Computed values

CHOH* on O-precovered Ru(10-15), 8.9 O nm⁻², periodic surface cell of 1.35 square nanometres by rev-vdW-DF2 (remark: this method missed its lab check on clean surfaces; the search may have missed a lower arrangement of the layer) -> ΔE_f (vs. CH4(g), H2O(g), H2(g)) 1.32 eV, adsorption energy difference from the bare surface (positive if weaker) 0.46 eV
atomic H adsorbed on Al/Ni-terminated NiAl(110) precovered with 1.2 iPr-dad per nm², 1.64 nm² cell, iPr-dad: 1,4-diisopropyl-1,4-diazabutadiene by r2SCAN+rVV10//rev-vdW-DF2 (remark: the same calculation in rev-vdW-DF2 missed its lab check on clean surfaces) -> E_form (ref. H2(g)) -0.44 eV
aluminum substituting for hafnium near the interface of amorphous HfO2 on amorphous Al2O3, 1.6 Å into the amorphous HfO2 from interface 2, at a site bonded to 7 O, Fermi level at the VBM of amorphous HfO2, against fcc Al and hcp Hf by HSE06 (remark: one site in one model; includes a wider rearrangement of the stack; not converged with the cell's size; a hybrid's energy for a metal is a doubtful reference; not checked against measurements) -> E_form(q = -1) 4.38 eV
F_O defect in a-Ga-Zn-O (Ga/Zn = 1/5), O site with Zn nearest neighbors at 1.82, 2.05, 2.12 and 2.18 Å before doping, E_C − E_F = 0, energies referred to ½F2 and ½O2 by HSE06 (relaxed in HSE06) (remark: a learned potential made the glass; not checked against measurements; one site in one model) -> E_form, charge state +1 -1.04 eV
N2_i molecule in a-In-Ga-Zn-O at an In:Ga:Zn atomic ratio of 3:1:2, at the edge of a void, where it stays intact as N2 at net charge 0, neither N attached to a metal, electron chemical potential at the CBM, N2 gas reservoir by HISS (remark: a learned potential made the glass; not checked against measurements; without dispersion; one site in one model) -> E_form, charge state 0 0.16 eV
near-interface Ga vacancy, HfO2 on (0001) GaN, 0.9 Å into the GaN from interface 1, the Ga face, (0001), of GaN against HfO2, at a site bonded to 3 N + 1 O, Fermi level at the VBM of GaN, against α-Ga by HSE06 (remark: one site in one model; a hybrid's energy for a metal is a doubtful reference; not checked against measurements) -> E_form(q = -1) 8.42 eV, E_form(q = -2) 10.06 eV, E_form(q = -3) 12.13 eV
CH3CH(CH3)NCHCNCH(CH3)CH3 adsorbed on the (100) face of CoSi terminated by both cobalt and silicon and already bearing 12.8 silicon adatoms per square nanometer, periodic surface cell of 1.56 square nanometres by r2SCAN+rVV10//rev-vdW-DF2 (remark: the same calculation in rev-vdW-DF2 missed its lab check on clean surfaces; the slab's lower magnetic state isn't used) -> ΔE_f (vs. CH4(g), NH3(g), H2(g)) 6.91 eV, adsorption energy difference from the bare surface (positive if weaker) 0.68 eV
CHCHCHC adsorbed on Al-terminated Ni2Al3(10-11) by RPBE//rev-vdW-DF2 (remark: the same calculation in rev-vdW-DF2 missed its lab check) -> formation energy referenced to gas-phase CH4 and H2 4.87 eV